compound & symmetry & system & theory & remark & result \\
\hline
half-monolayer (2×1) phase of O in triply coordinated sites on Mo(110) & - & C atom (in C9H21O3Ti; bonded to H, O and 2 C; one of 3 alike) of reacted Ti(OiPr)4 (split into C9H21O3Ti (on Mo and O) and C3H7O (on Mo)), coverage 0.55 × 10¹⁴ cm⁻² & r2SCAN on r2SCAN+rVV10 geometries & other products may be lower & Bader atomic charge q(C) in the electronic ground state 0.49 e; net Bader charge of the core-ionized carbon atom, core-hole charge included -0.58 e; Bader electron gain ΔN of the adsorbate in response to core ionization (overestimates the transferred charge) 0.44; peak-to-peak variation of the initial-state carbon 1s shift among like atoms 0.09 eV \\
hydroxylated ($\bar{1}$11) surface of monoclinic HfO$_2$ with 2.3 terminal and 2.3 bridging OH groups per nm² & - & C atom (bonded to 3 H and Al, and to Hf of the surface) of intact adsorbed AlHMe2, coverage 0.76 × 10¹⁴ cm⁻² & r2SCAN on r2SCAN+rVV10 geometries & a bond of the surface opens & Bader atomic charge q(C) in the electronic ground state -0.71 e; net Bader charge of the core-ionized carbon atom, core-hole charge included -1.37 e; Bader electron gain ΔN of the adsorbate in response to core ionization (overestimates the transferred charge) 0.19 \\
clean Ru(0001) surface & - & C atom (in C7H9Ru; bonded to H, 2 C and Ru; one of 4 alike) of the adsorbed product of the step Ru(EtCp)2 → Ru(EtCp)* + EtCp*, coverage 0.99 × 10¹⁴ cm⁻² & r2SCAN on r2SCAN+rVV10 geometries & the product may have lower forms & Bader atomic charge q(C) in the electronic ground state -0.13 e; net Bader charge of the core-ionized carbon atom, core-hole charge included -1.25 e; Bader electron gain ΔN of the adsorbate in response to core ionization (overestimates the transferred charge) 0.87; peak-to-peak variation of the initial-state carbon 1s shift among like atoms 0.12 eV \\
bare Ge(100) in the p(2×2) buckled-dimer reconstruction & - & C atom (bonded to O and Co; one of 2 alike) of intact adsorbed CoCp(CO)2, coverage 0.78 × 10¹⁴ cm⁻² & r2SCAN on r2SCAN+rVV10 geometries & - & Bader atomic charge q(C) in the electronic ground state 1.01 e \\
hydrogen-free diamond(100) (2×1) symmetric-dimer surface & - & C atom (bonded to H and 2 C, and to C of the surface) of intact adsorbed acetylacetone (enol), coverage 0.99 × 10¹⁴ cm⁻² & r2SCAN on r2SCAN+rVV10 geometries & at best metastable, as a reacted form is lower & Bader atomic charge q(C) in the electronic ground state 0.01 e; net Bader charge of the core-ionized carbon atom, core-hole charge included -0.92 e; Bader electron gain ΔN of the adsorbate in response to core ionization (overestimates the transferred charge) 0.73 \\
a-Al$_2$O$_3$ functionalized with OH at 7.2 groups/nm² & - & C atom (bonded to 3 H and N; one of 4 alike) of intact adsorbed Mo(NtBu)2(NMe2)2, coverage 0.45 × 10¹⁴ cm⁻² & r2SCAN on r2SCAN+rVV10 geometries & one small patch, and a learned potential made the glass; the surface is metastable, as it has a lower form; at best metastable, as a reacted form is lower; a bond of the surface opens & Bader atomic charge q(C) in the electronic ground state 0.24 e; net Bader charge of the core-ionized carbon atom, core-hole charge included -0.83 e; Bader electron gain ΔN of the adsorbate in response to core ionization (overestimates the transferred charge) 0.09; peak-to-peak variation of the initial-state carbon 1s shift among like atoms 0.42 eV \\
clean (10$\bar{1}$0)-oriented GaN surface & - & C atom (in C2H5; bonded to 3 H and C; 2.7 Å above the adsorbate-free surface's top heavy atom) of reacted AlEt3 (split into C2H5Al (on Ga and N) and 2 × C2H5 (on Ga)), coverage 1.01 × 10¹⁴ cm⁻² & r2SCAN on r2SCAN+rVV10 geometries & other products may be lower & Bader atomic charge q(C) in the electronic ground state 0.01 e; net Bader charge of the core-ionized carbon atom, core-hole charge included -1.12 e; Bader electron gain ΔN of the adsorbate in response to core ionization (overestimates the transferred charge) 0.22 \\
4H-SiC & #186 & C-on-Si antisite next to a N substitutional on C, 4H polytype, -1 charge state, Si site with 4 C neighbors at 1.88–1.89 Å and C site with 4 Si neighbors at 1.88–1.90 Å & r2SCAN & - & net atomic charge from Bader analysis for one C atom 1.5 Å from the center of the defect -0.30 e; mean Bader charge per atom for 3 C atoms lying 2.1 Å from the defect center -2.07 e; mean Bader charge per atom for 3 Si atoms lying 2.5 Å from the defect center 2.82 e; mean Bader charge per atom for 3 Si atoms lying 3.6 Å from the defect center 2.73 e; mean Bader charge per atom for 2 C atoms lying 3.9 Å from the defect center -2.74 e; mean Bader charge per atom for 2 C atoms lying 4.1 Å from the defect center -2.74 e \\
α-cristobalite SiO2(101) with 4.9 single silanols per nm² & - & C atom (in C5H14OSbSiTe; bonded to 3 H and Si; one of 3 alike) of the adsorbed product of the step O-Sb(OEt)2* + Te(SiMe3)2 → O-Sb(OEt)(Te(SiMe3))* + SiMe3(OEt) (earlier: Sb(OEt)3 binds at O-H and loses OEt as EtOH), coverage 0.61 per nm² & r2SCAN on r2SCAN+rVV10 geometries & the product may have lower forms; less sure, as electrons probably drifted into a level that the hole pulls down & net Bader charge of the core-ionized carbon atom, core-hole charge included -1.40 e; Bader electron gain ΔN of the adsorbate in response to core ionization (overestimates the transferred charge) 0.07 \\
bare monoclinic ZrO2(-111) & - & C atom (in C2H5; bonded to 3 H and C, and to Zr of the surface) of the adsorbed product of the step ZnEt* → Zn* + Et* (earlier: ZnEt2 dissociates at its bond to Et), coverage 0.75 per nm² & r2SCAN on r2SCAN+rVV10 geometries & the product may have lower forms & Bader atomic charge q(C) in the electronic ground state -0.09 e; net Bader charge of the core-ionized carbon atom, core-hole charge included -1.16 e; Bader electron gain ΔN of the adsorbate in response to core ionization (overestimates the transferred charge) 0.21 \\
bare zinc-blende ZnS(110) & - & C atom (bonded to 3 H and Si; one of 3 alike) of intact adsorbed SiMe3(NMe2), coverage 0.82 × 10¹⁴ cm⁻² & r2SCAN on r2SCAN+rVV10 geometries & - & Bader atomic charge q(C) in the electronic ground state -0.75 e; net Bader charge of the core-ionized carbon atom, core-hole charge included -1.41 e; Bader electron gain ΔN of the adsorbate in response to core ionization (overestimates the transferred charge) 0.09; peak-to-peak variation of the initial-state carbon 1s shift among like atoms 0.22 eV \\
bare (0001) face of beta-Si$_3$N$_4$ & - & C atom (bonded to H, 2 C and Ru; one of 7 alike) of intact adsorbed RuCp2, coverage 0.67 × 10¹⁴ cm⁻² & r2SCAN on r2SCAN+rVV10 geometries & the surface is metastable, as it has a lower form; partly dissociated, with a bond stretched by over 18% & Bader atomic charge q(C) in the electronic ground state -0.12 e; net Bader charge of the core-ionized carbon atom, core-hole charge included -1.19 e; Bader electron gain ΔN of the adsorbate in response to core ionization (overestimates the transferred charge) 0.34; peak-to-peak variation of the initial-state carbon 1s shift among like atoms 0.73 eV \\
pristine CoSi$_2$(111) terminated by a complete Si–Co–Si triple layer & - & C atom (in CH3; bonded to 3 H, and to Si of the surface) of reacted InMe3 (split into CH3In (on Co and Si), CH3 (on Co and Si) and CH3 (on Si)), coverage 0.91 × 10¹⁴ cm⁻² & r2SCAN on r2SCAN+rVV10 geometries & other products may be lower & Bader atomic charge q(C) in the electronic ground state -0.67 e; net Bader charge of the core-ionized carbon atom, core-hole charge included -1.37 e; Bader electron gain ΔN of the adsorbate in response to core ionization (overestimates the transferred charge) 0.48 \\
bare W(110) & - & C atom (bonded to 2 H, N and C, and to W of the surface) of intact adsorbed Hf(NEtMe)4, coverage 0.67 per nm² & r2SCAN on r2SCAN+rVV10 geometries & - & Bader atomic charge q(C) in the electronic ground state 0.26 e; net Bader charge of the core-ionized carbon atom, core-hole charge included -0.76 e; Bader electron gain ΔN of the adsorbate in response to core ionization (overestimates the transferred charge) 0.61 \\
NH/TiN(111) (1 ML, bulk-continuation N sites) & - & C atom (bonded to H and 2 C) of intact adsorbed hexafluoroacetylacetone (enol), coverage 1.08 × 10¹⁴ cm⁻² & r2SCAN on r2SCAN+rVV10 geometries & an idealized termination; a bond of the surface opens & Bader atomic charge q(C) in the electronic ground state 0.06 e; net Bader charge of the core-ionized carbon atom, core-hole charge included -1.25 e; Bader electron gain ΔN of the adsorbate in response to core ionization (overestimates the transferred charge) 0.68 \\
bare Ta(110) & - & C atom (bonded to O and Mo, and to 3 Ta of the surface; one of 4 alike) of intact adsorbed Mo(CO)6, coverage 0.81 per nm² & r2SCAN on r2SCAN+rVV10 geometries & - & Bader atomic charge q(C) in the electronic ground state -0.47 e; net Bader charge of the core-ionized carbon atom, core-hole charge included -0.83 e; Bader electron gain ΔN of the adsorbate in response to core ionization (overestimates the transferred charge) 0.98 \\
2×1-reconstructed Si(100) slab with both atoms of every dimer singly H-terminated & - & C atom (in C7H9Mn; bonded to H, 2 C and Mn; one of 4 alike) of the adsorbed product of the step Si-H* + Mn(EtCp)2 → Si-Mn(EtCp)* + EtCpH, coverage 0.85 × 10¹⁴ cm⁻² & r2SCAN on r2SCAN+rVV10 geometries & the product may have lower forms & Bader atomic charge q(C) in the electronic ground state -0.28 e; net Bader charge of the core-ionized carbon atom, core-hole charge included -1.29 e; Bader electron gain ΔN of the adsorbate in response to core ionization (overestimates the transferred charge) 0.27; peak-to-peak variation of the initial-state carbon 1s shift among like atoms 0.14 eV \\
hydroxylated wurtzite ZnO(0001), with 5.6 bridging OH per nm² & - & C atom (in C6H18HfN3; bonded to 3 H and N; one of 6 alike) of the adsorbed product of the step O-H* + Hf(NMe2)4 → O-Hf(NMe2)3* + HNMe2, coverage 0.92 per nm² & r2SCAN on r2SCAN+rVV10 geometries & the slab has an unscreened polarization field; the product may have lower forms & Bader atomic charge q(C) in the electronic ground state 0.44 e; peak-to-peak variation of the initial-state carbon 1s shift among like atoms 0.47 eV \\
clean Pd(111) surface & - & C atom (bonded to 3 F and C; one of 2 alike) of intact adsorbed hexafluoroacetylacetone (enol), coverage 0.95 × 10¹⁴ cm⁻² & r2SCAN on r2SCAN+rVV10 geometries & - & Bader atomic charge q(C) in the electronic ground state 1.85 e; net Bader charge of the core-ionized carbon atom, core-hole charge included 0.85 e; Bader electron gain ΔN of the adsorbate in response to core ionization (overestimates the transferred charge) 0.66; peak-to-peak variation of the initial-state carbon 1s shift among like atoms 0.32 eV \\
clean Cu(100) surface & - & C atom (in C5O5W; bonded to O and W, and to Cu of the surface; one of 4 alike) of reacted W(CO)6 (split into C5O5W (on Cu) and CO (on Cu)), coverage 0.99 × 10¹⁴ cm⁻² & r2SCAN on r2SCAN+rVV10 geometries & other products may be lower & Bader atomic charge q(C) in the electronic ground state 0.76 e; net Bader charge of the core-ionized carbon atom, core-hole charge included 0.10 e; Bader electron gain ΔN of the adsorbate in response to core ionization (overestimates the transferred charge) 0.92 \\
AlN(10-10), with one NH2 on each top Al and one H on each top N & - & C atom (in C5H7O2, which has no bond to the surface; bonded to H and 2 C) of reacted acetylacetone (enol) (split into C5H7O2 (with no bond to the surface) and H (on N)), coverage 1.08 per nm² & r2SCAN on r2SCAN+rVV10 geometries & other products may be lower & Bader atomic charge q(C) in the electronic ground state 0.04 e; net Bader charge of the core-ionized carbon atom, core-hole charge included -1.24 e; Bader electron gain ΔN of the adsorbate in response to core ionization (overestimates the transferred charge) 0.10 \\
clean NiSi(010) surface (indexed in Pnma with b as the shortest axis) & - & C atom (bonded to 3 H and C; one of 8 alike) of intact adsorbed Ti(OiPr)4, coverage 0.44 × 10¹⁴ cm⁻² & r2SCAN on r2SCAN+rVV10 geometries & the thin slab distorts; the surface is metastable, as it has a lower form; partly dissociated, with a bond stretched by over 18% & Bader atomic charge q(C) in the electronic ground state 0.17 e; net Bader charge of the core-ionized carbon atom, core-hole charge included -1.11 e; Bader electron gain ΔN of the adsorbate in response to core ionization (overestimates the transferred charge) 0.40; peak-to-peak variation of the initial-state carbon 1s shift among like atoms 0.61 eV \\
bare Cu2O(111) & - & C atom (in C4H10Al; bonded to 2 H, C and Al; one of 2 alike) of reacted AlEt3 (split into C4H10Al (on Cu and O) and C2H5O (with O from the slab, with no bond to the surface)), coverage 0.81 per nm² & r2SCAN on r2SCAN+rVV10 geometries & another termination may be more stable; the surface is metastable, as it has a lower form; other products may be lower & Bader atomic charge q(C) in the electronic ground state -0.58 e; net Bader charge of the core-ionized carbon atom, core-hole charge included -1.28 e; Bader electron gain ΔN of the adsorbate in response to core ionization (overestimates the transferred charge) 0.18; peak-to-peak variation of the initial-state carbon 1s shift among like atoms 0.09 eV \\
Si0.5Ge0.5(100)-(2×1), with one Cl on each dimer atom & - & C atom (in C2H5; bonded to 3 H and C) of reacted ZnEt2 (split into C2H5ClZn (with Cl from the slab, on Cl) and C2H5 (on Ge)), coverage 0.82 per nm² & r2SCAN on r2SCAN+rVV10 geometries & one random arrangement of the alloy; other products may be lower & Bader atomic charge q(C) in the electronic ground state -0.02 e; net Bader charge of the core-ionized carbon atom, core-hole charge included -1.13 e; Bader electron gain ΔN of the adsorbate in response to core ionization (overestimates the transferred charge) 0.26 \\